DFT results

rhombohedral Ni6Ga8Al in R-3, (0001) surface, 9.7 Å film
functional: HISS
remark: doubtful: it includes the strain energy of another functional's geometry
surface formation energy: 1.72 J m⁻²

tetragonal AgHg2AlSe4 in I-42m, (100) surface, 15.0 Å film
functional: rMS-RPBEl
remark: doubtful: it includes the strain energy of another functional's geometry
surface formation energy: 0.10 J m⁻²

cubic AgAl in Fd-3m, (001) surface, 4.0 Å film
functional: r²SCAN+D4
surface formation energy: 1.25 J m⁻²

Sr3Au2Sn in P4/mmm, (110) surface, 8.0 Å film
functional: r2SCAN
surface formation energy: 0.56 J m⁻²

tetragonal BPSe4 in I-4, (100) surface, 11.2 Å film
functional: TM
surface formation energy: 0.38 J m⁻²

tetragonal ordered Ta0.5Nb0.5C in I4_1/amd, (101) surface, 11.9 Å film
functional: PET-OMAD-S (machine-learned potential)
surface formation energy: 2.43 J m⁻²

RuO2 in C2/m, (100) surface, 13.8 Å film
functional: HSE06
remark: doubtful: it includes the strain energy of another functional's geometry
surface formation energy: 1.25 J m⁻²

tetragonal Ba2InO4 in I4/mmm, (001) surface, 19.8 Å film
functional: PBEsol
surface formation energy: 0.54 J m⁻²

Ti2TaAl3 in Cmmm, (010) surface, 17.8 Å film
functional: HISS
remark: doubtful: it includes the strain energy of another functional's geometry
surface formation energy: 1.85 J m⁻²

tetragonal Cd3SnSe4 in I-42m, (100) surface, 15.6 Å film
functional: PBEsol
surface formation energy: 0.62 J m⁻²

triclinic Ag7Cu2 in P-1, (100) surface, 14.4 Å film
functional: HSE06
remark: doubtful: it includes the strain energy of another functional's geometry
surface formation energy: 1.00 J m⁻²

monoclinic Ga3NAsSb in Cm, (010) surface, 5.7 Å film
functional: r2SCAN
surface formation energy: 0.56 J m⁻²